Simulation summary

Q: What does GGA-PBEsol give for rutile hafnia?
A: The density is 9.286 g/cm³, the mean distance to the nearest neighbour is 2.087 Å, the lattice constant a is 4.839 Å, the lattice constant c is 3.215 Å and the mean distance from the Hf site to its 6 nearest neighbours is 2.089 Å.
In experiments on HfO2 (tetragonal, P42/nmc), the density is 10 g/cm³ (high-temperature form).

Q: What does r²SCAN give for WVSe3Te [P3m1]?
A: The magnetic moment is 0.16 μB/atom.